Computed values

Fe1 Hf5 Zn4 [P4/mmm, No. 123]
functional: PBEsol+DMFT
largest lasting moment of a d shell in the paramagnet: 0.548 μB
largest instantaneous moment of a d shell: 1.748 μB
mass enhancement of the quasiparticles: 1.320

Cs2 H2 S1 Se1 [P-1, No. 2], P-1-type order, 100% pairs of dissimilar atoms
functional: r²SCAN
shear modulus (Hill average): 3.80 GPa
Young's modulus (Hill average): 10.19 GPa
highest zone-centre vibration of the computed cell: 2656 cm⁻¹
Poisson's ratio (Hill average): 0.342
longitudinal speed of sound in a polycrystal: 2.212 km/s
transverse speed of sound in a polycrystal: 1.084 km/s

C14H24N2NiO15P4 [C2/c, No. 15], ε_biax = +1% in the (001) plane
functional: r²SCAN
magnetic moment: 0.03 μB/atom

Al1 Ga1 Mn2 [P4/mmm, No. 123]
functional: HSE
remark: doubtful: it includes the strain energy of another functional's geometry
formation energy: 0.12 eV/atom

Cd2NF [Fd-3m]
functional: GGA-PBEsol
volume: 14.4 Å³/atom

C7H8O2Te [P-1, No. 2]
functional: r2SCAN+D3(BJ)-ATM
hole mass (harmonic mean over directions): 2.197 m_e

C3 Ge4 Si1 [I-42m, No. 121], (100)-plane biaxial strain: +4.5%, cell clamped out of plane
functional: HSE
calculated smallest direct gap: 0.872 eV
energy relative to the unstrained cell: 57.68 meV/atom
mean in-plane stress, positive in tension: 13.27 GPa

PdS2Br6 [P-1]
functional: optB88-vdW
remark: doubtful
electron effective mass: 0.62 m_e

Mo2 Nb1 O6 Ti1 [R3, No. 146]
functional: r²SCAN
density: 6.409 g/cm³
mean distance to the nearest neighbour: 2.028 Å
lattice constant a: 5.000 Å
lattice constant c: 15.39 Å
mean distance from the Nb site to its 6 nearest neighbours: 2.155 Å

Np2Rh2Zn [P4/mbm]
functional: optPBE-vdW
volume: 20.0 Å³/atom

Nb1 Ta1 Ti10 [C2/m, No. 12], ε_biax = +1.2% in the (001) plane
functional: HSE12s
calculated band gap: 0.00 eV

C6H18Cr2N12 [R-3, No. 148], at a pressure of 2 GPa
functional: r2SCAN+rVV10
volume: 9.2 Å³/atom